Simulation summary

CaAlSi4 (space group R-3m) / r²SCAN / volume: 20.9 Å³/atom
Ni3SiO6 (space group R3), gap: HSE06, wavelength: 589, thickness: 500 / r2SCAN+U with independent particles and HSE06's gap, at 589 nm / refractive index at 589 nm, if that lies below the direct gap: 3.18 / birefringence at 589 nm, if that lies below the direct gap: 0.362
CuAl3 (space group P4/mmm) / linear response in r2SCAN / electron-phonon coupling λ in r2SCAN: 0.33
AlRhO3 (space group P6_3/mmc) / r²SCAN / mean linear thermal expansion at 300 K in the full quasi-harmonic approximation by r2SCAN: 4.7 10⁻⁶/K / share of the positive part of the expansion at 300 K that modes with a negative Grüneisen parameter cancel, by r2SCAN: 0.00 % / ratio of the lattice thermal conductivity to the linear expansion at 300 K in r2SCAN: 21.59 MW/m
SrMnBiH (space group P4/nmm) / HSE06 (remark: with a line 89% as strong at 718 cm⁻¹) / frequency of the strongest infrared line in HSE06: 766 cm⁻¹
(001)-oriented BaScSb surface (space group P4/nmm) / r2SCAN+rVV10 / work function: 2.25 eV
Bi2Ge3Se6 (space group Cm) / r2SCAN+D4 / calculated band gap: 0.46 eV
Pb2SiS4 (space group P2_1/c) / r2SCAN+rVV10 / density: 5.43 g/cm³ / energy above competing phases: -22 meV/atom / cohesive energy: 4.09 eV/atom [expt.: density = 5.51 g/cm³ (monoclinic, calculated from X-ray cell)]